Crystal	Symmetry	Theory	Result
Y3InAs4	Pm-3m	Meep, on r2SCAN	wire-grid extinction ratio at 365 nm 31.3 dB; wire-grid transmittance at 365 nm 65 %
MgSi2B6	R3m	r2SCAN	density 2.09 g/cm³; energy above competing phases 161 meV/atom; cohesive energy 5.32 eV/atom